Q: What does DFT-HSE06 give for a manganese atom occupying a palladium lattice site in PdSe$_2$ (#205) (1 out of 8) (remark: doubtful: it includes the strain energy of another functional's geometry)?
A: The substitution energy is 1.43 eV.

Q: What does DFT-HSE06 give for a tellurium atom occupying a sulfur lattice site in wurtzite SZn (#186) (5.56% Te doping)?
A: The lattice parameter a is 3.862 Å, the cell length c is 6.326 Å, the mean dopant-site bond length (CN = 4) is 2.575 Å and the relative change in mean atomic volume is 2.232 %.

Task: estimate the r2SCAN+rVV10 result for an Al$_3$CoNi$_3$(1 0 0) slab (#44) (4.0 Å thick film) (remark: doubtful: it includes the strain energy of another functional's geometry).
Answer: E$_{surf}$ 2.32 J/m^2

Q: What does DFT (LDA) give for a sheet of CCl$_2$Lu$_2$ (#166) (2-layer)?
A: The directionally averaged hole effective mass (harmonic mean) is 0.707 m_0.

Task: estimate the DFT-r2SCAN result for Co5NiGe2Si4 (Pmm2).
Answer: D(E) averaged from about 0.4 eV below to about 0.4 eV above E$_F$ 0.371 states/eV per atom, spin polarisation of the electronic states near the Fermi level -21.44 % and highest spin moment of any atom 0.985 μ_B

Q: What does vdW-DF-cx give for an AlCaGaZn$_2$(1 0 0) slab (#44) (12.2 Å thick film) (remark: doubtful)?
A: The D(E) averaged from about 0.2 eV below to about 0.2 eV above E$_F$ is 0.413 states/eV per atom.

Q: What does DFT-PBEsol give for Zr substituting for Sr (site 2 of 2) in Sr3ScTi2O9 (P-3m1) (1 in 6)?
A: The lattice parameter a is 5.581 Å, the cell length c is 6.900 Å and the relative change in mean atomic volume is 0.355 %.

Task: estimate the PBEsol+D3(BJ) result for an INaO$_4$(0 0 1) slab (#15) (11.7 Å thick film).
Answer: ionization potential (IP) 8.18 eV

Q: What does WC give for the (100) surface of Ta2NbWRu2 (Cmmm) (8.9 Å film)?
A: The D(E) averaged from about 0.2 eV below to about 0.2 eV above E$_F$ is 0.843 states/eV per atom.

Task: estimate the DFT-PBEsol result for the (10-10) surface of Sc4Pd2AuGa (R-3m) (4.0 Å film).
Answer: D(E) averaged from about 0.2 eV below to about 0.2 eV above E$_F$ 1.022 states/eV per atom

Task: estimate the DFT-r2SCAN result for a Ca$_4$ClIN$_2$(11-20) slab (#166) (5.5 Å thick film).
Answer: ionization potential (IP) 3.01 eV

Task: estimate the rVV10 result for a chlorine atom occupying a sulfur lattice site (site 4 of 4) in PbS$_2$Zn (#156) (1 out of 16).
Answer: substitution energy -0.07 eV

Task: estimate the mTASK result for the (100) surface of NaAg4Cl5 (I4/mmm) (3.9 Å film).
Answer: E$_{vac}$ − E$_{CBM}$ 2.21 eV

Task: estimate the DFT-HSE06 result for a Pb$_6$Se$_5$(0 1 0) slab (#12) (12.6 Å thick film).
Answer: theoretical direct band gap 0.679 eV

Task: estimate the MACE-MPA-0 (machine-learned potential) result for an antimony atom occupying a sulfur lattice site in MgS$_4$Zn$_3$ (#121) (1 out of 16).
Answer: substitution energy 3.10 eV

Task: estimate the DFT-r2SCAN result for a copper atom occupying a rhodium lattice site in Ge$_2$Rh$_4$Y (#136) (1 out of 16).
Answer: lattice parameter a 7.657 Å, cell length c 3.837 Å, mean dopant-site bond length (CN = 9) 2.643 Å and relative change in mean atomic volume -0.337 %

Task: estimate the DFT-PBEsol result for an AgGaSe$_3$Zn(0 1 0) slab (#8) (8.0 Å thick film).
Answer: ionization potential (IP) 5.60 eV

Q: What does r2SCAN+SOC give for an AsAuSr(11-20) slab (#187) (6.7 Å thick film)?
A: The workfunction is 3.90 eV.

Task: estimate the DFT-HSE06 result for In2Al5GaSb2As6 (Fmm2).
Answer: mixing enthalpy with respect to Pmm2 InAl$_3$SbAs$_3$ and Pmm2 InGa$_3$SbAs$_3$ -2.507 meV per atom

Q: What does DFT-r2SCAN give for an arsenic atom occupying a silicon lattice site in GdMnSi (#129) (1 out of 8)?
A: The substitution energy is -1.71 eV.

Task: estimate the DFT-PBEsol result for a PSbSnZn(0 1 0) slab (#9) (8.4 Å thick film).
Answer: E$_{surf}$ 0.61 J/m^2

Task: estimate the DFT (LDA) result for Re substituting for Ta in Ba2BiTaO6 (R-3) (1 in 4).
Answer: net spin magnetic moment per cell 2 μ_B and highest spin moment of any atom 1.232 μ_B

Q: What does LDA+U give for a Bi$_2$Li$_3$Sm(10-10) slab (#164) (4.1 Å thick film)?
A: The magnetic moment per atom is 1.02 Bohr magnetons per atom.

Q: What does DFT-r2SCAN give for the neutral indium vacancy in AuIn$_3$S$_8$Sn$_2$ (#160) (vs. pure elements, 28 atoms/cell)?
A: The energy of formation is 2.29 eV.